Al3B2N5 (space group R3m, rhombohedral), neutral vacant N site (VN) (site 5 of 5), relative to the pure elements, supercell of 40 atoms / DFT (PBEsol) / defect formation energy: 5.0 eV
CaAuAl (space group Pnma, orthorhombic), neutral vacant Ca site (VCa), relative to the pure elements, supercell of 24 atoms / rev-vdW-DF2 (remark: doubtful: it includes the strain energy of another functional's geometry) / defect formation energy: 2.5 eV
YScSe2 (space group P-3m1, trigonal), neutral antisite Sc on the Y sublattice (ScY), relative to the pure elements, supercell of 36 atoms / HSE06 hybrid DFT (remark: doubtful: it includes the strain energy of another functional's geometry) / defect formation energy: 0.5 eV
Ti2Si3 (space group Fmmm, orthorhombic), neutral H interstitial (H(i)), Si-rich environment, 30 atoms per supercell / HSE06 hybrid DFT (remark: doubtful: it includes the strain energy of another functional's geometry) / defect formation energy: 0.6 eV
InAsO4 (indium(III) arsenate) (space group Cmcm, orthorhombic), neutral vacant O site (VO) (3-fold site), relative to the pure elements, supercell of 36 atoms / r2SCAN+D3(BJ) (remark: doubtful: it includes the strain energy of another functional's geometry) / defect formation energy: 3.3 eV
HfMoGe (space group P31m, trigonal), neutral antisite Hf on the Mo sublattice (HfMo), relative to the pure elements, supercell of 27 atoms / DFT (PBEsol) / defect formation energy: -0.2 eV
Nb4GaC2P (space group P-6m2), neutral Nb interstitial, 32-atom cell, from the pure elements / DFT (PBEsol) / defect formation energy: 1.7 eV
Nb5Ge2Sb (space group I4/mcm), neutral Sb-on-Nb antisite (11-fold site), 32-atom cell, from the pure elements / DFT (PBEsol) (remark: doubtful: it relaxed to a cell whose proportions differ from the given one's by over 8%) / defect formation energy: 2.2 eV
La2Pt3InGa4 (space group P-4m2, tetragonal), neutral antisite Ga on the La sublattice (GaLa), relative to the pure elements, supercell of 30 atoms / HSE06 hybrid DFT (remark: doubtful: it includes the strain energy of another functional's geometry) / defect formation energy: 4.1 eV
Co6ZrSi4 (space group P-6m2), neutral Si vacancy (6-fold site), 33-atom cell, from the pure elements / DFT (PBEsol) / defect formation energy: 3.9 eV
Sc4Zn3Al (space group R-3m, rhombohedral), neutral antisite Zn on the Sc sublattice (ZnSc) (8-fold site), relative to the pure elements, supercell of 32 atoms / vdW-DF-C09 (remark: doubtful: it includes the strain energy of another functional's geometry) / defect formation energy: 1.0 eV
CaRh6As4 (space group P-6m2, hexagonal), neutral vacant Rh site (VRh) (4-fold site), relative to the pure elements, supercell of 33 atoms / PET-OMat-S (machine-learned potential) / defect formation energy: 0.9 eV
Ta3NbV2C6 (space group P4mm, tetragonal), neutral vacant C site (Va(C)) (next to 1 Nb and 5 Ta), relative to the pure elements, supercell of 48 atoms / DFT-LDA (remark: doubtful: it includes the strain energy of another functional's geometry) / defect formation energy: 0.7 eV
VCr4Al (space group F-43m, cubic), neutral antisite vanadium on the Cr sublattice, relative to the pure elements, supercell of 24 atoms / PET-OMat-S (machine-learned potential) / defect formation energy: 0.1 eV
Ta4NbV3C8 (space group Pmm2, orthorhombic), neutral vacant Ta site (Va(Ta)) (site 2 of 3), relative to the pure elements, supercell of 32 atoms / r2SCAN+SOC (remark: doubtful: it includes the strain energy of another functional's geometry) / defect formation energy: 4.4 eV
Cd3Ga2GeO8 (space group Cm, monoclinic), neutral vacant Cd site (VCd) (site 2 of 3), relative to the pure elements, supercell of 28 atoms / SevenNet-l3i5 (machine-learned potential) / defect formation energy: 3.5 eV